Simulation summary

1. LaZrSn (P4/nmm): r2SCAN lightness in the CIE L*a*b* color space 75, CIELAB a* -2, CIELAB b* (+ yellow, − blue) 4, colour coordinate C* (CIELAB) 4